DFT results

| compound | case | theory | force pulling the departing fragment back at t = 14.52 fs [eV/Å] | force pulling the departing fragment back at t = 29.34 fs [eV/Å] | force pulling the departing fragment back at t = 45.73 fs [eV/Å] | force pulling the departing fragment back at t = 70.41 fs [eV/Å] | force pulling the departing fragment back at t = 107.65 fs [eV/Å] | force pulling the departing fragment back at t = 205.04 fs [eV/Å] |
|---|---|---|---|---|---|---|---|---|
| initially bare Al(111), then modified (added Cl: 4.8 per nm²) | recoil ejection of AlCl from the surface, kick along the outward normal to the group fragment of 1 Al and 1 Cl as a whole with ligands that it shared with its neighbours, which has 9 Al-Al and 1 Cl-Al bonds to the surface and whose Al lies 5.60 Å below the highest atom, 0.83 nm² cell at 0 K, one trajectory after a recoil of 5.005 eV, the departing fragment being the kicked atoms with any ligands that hung on them, less any that have broken away | r2SCAN molecular dynamics | 1.73 | 2.70 | 2.83 | 1.49 | 0.99 | -1.68 |